NaLiTi2O4 (No. 12), (001) plane strained biaxially by +1% by LDA => density of states within about 0.2 eV of the Fermi level 0.447 states/eV per atom
SbGa2AlN4 (No. 111) by PBEsol => density of states within about 0.2 eV of the Fermi level 0.272 states/eV per atom
HfN (No. 194) by PBE => density of states within about 0.2 eV of the Fermi level 0.388 states/eV per atom, mean Fermi velocity 4.902 10⁵ m/s
Ta2NbSe2Te4 (No. 8), ε_[001] = -0.75%, uniaxial by PBE+D3(BJ) => density of states within about 0.2 eV of the Fermi level 0.350 states/eV per atom, energy relative to the unstrained cell 0.415 meV/atom, uniaxial stress, positive in tension -0.578 GPa
BaPbO2S (No. 123), P = 3 GPa by revTPSS (remark: doubtful) => density of states within about 0.2 eV of the Fermi level 0.225 states/eV per atom
PdNiGe (No. 129) by WC => density of states within about 0.2 eV of the Fermi level 0.163 states/eV per atom
δ2-MoN, uniaxial [1-100] strain of -4.5%, laterally clamped by LAK => density of states within about 0.2 eV of the Fermi level 0.454 states/eV per atom, mean Fermi velocity 7.158 10⁵ m/s
MnFePd2 (No. 123), keeping the MnFeNi2 lattice by WC => density of states within about 0.2 eV of the Fermi level 1.076 states/eV per atom, mean Fermi velocity 3.150 10⁵ m/s, spin polarisation near the Fermi level 36.74 %, largest spin moment on one atom 2.407 μB
MoReS2Se2 (No. 187) by PBE+D3(BJ) => density of states within about 0.2 eV of the Fermi level 0.383 states/eV per atom
O1-CoO2 (No. 164) by r²SCAN => density of states within about 0.2 eV of the Fermi level 0.648 states/eV per atom, mean Fermi velocity 1.717 10⁵ m/s, spin polarisation near the Fermi level -97.80 %, largest spin moment on one atom 0.716 μB
RuCuGa2 (P4/mmm), at 6 GPa by r²SCAN => density of states within about 0.2 eV of the Fermi level 0.287 states/eV per atom, mean Fermi velocity 6.754 10⁵ m/s
WN (No. 216) by PBE => density of states within about 0.2 eV of the Fermi level 0.947 states/eV per atom, mean Fermi velocity 4.701 10⁵ m/s, energy relative to the wurtzite structure 281.6 meV/atom
TiSi (Fm-3m) by PBE => density of states within about 0.2 eV of the Fermi level 0.302 states/eV per atom, mean Fermi velocity 3.419 10⁵ m/s, Drude plasma energy (mean over directions) 2.300 eV, resistivity times mean free path, ρλ (mean over directions) 35.88 10⁻¹⁶ Ω m²
WTi3Si2Ta2 (Pm) by revTPSS => density of states within about 0.2 eV of the Fermi level 1.212 states/eV per atom
Ir2B3 (No. 12), uniaxial [001] strain of +1.5%, laterally clamped by RPBE => density of states within about 0.2 eV of the Fermi level 0.317 states/eV per atom
FeMnSSe (No. 160), keeping the MgMnSSe lattice by r²SCAN => density of states within about 0.2 eV of the Fermi level 0.781 states/eV per atom, mean Fermi velocity 2.247 10⁵ m/s, spin polarisation near the Fermi level -44.24 %, largest spin moment on one atom 4.399 μB
LuNbO2Se2 (No. 115) by LDA (remark: doubtful) => density of states within about 0.2 eV of the Fermi level 0.290 states/eV per atom
Y2AuAlTe5 (No. 156), (10-10) plane strained biaxially by +1.6% by rev-vdW-DF2 => density of states within about 0.2 eV of the Fermi level 0.239 states/eV per atom, energy relative to the unstrained cell 2.117 meV/atom, mean in-plane stress, positive in tension 0.748 GPa
CrAlB3 (No. 8) by PW91 (remark: doubtful) => density of states within about 0.2 eV of the Fermi level 0.165 states/eV per atom
Nb4CN3 (No. 65), applied [001]–[100] shear of +1.5% by LAK => density of states within about 0.2 eV of the Fermi level 0.363 states/eV per atom
Ti4C3N (No. 166) by WC => density of states within about 0.2 eV of the Fermi level 0.208 states/eV per atom
PdCu5 (No. 12), (010)-plane biaxial strain: +1.6%, cell clamped out of plane by PBEsol => density of states within about 0.2 eV of the Fermi level 0.324 states/eV per atom
BaRhAgIn2 (No. 107) by PBE => density of states within about 0.2 eV of the Fermi level 0.605 states/eV per atom
Ni2AgSn (No. 225), (110)-plane biaxial strain: +3.6%, cell clamped out of plane by LDA => density of states within about 0.2 eV of the Fermi level 0.618 states/eV per atom, mean Fermi velocity 5.701 10⁵ m/s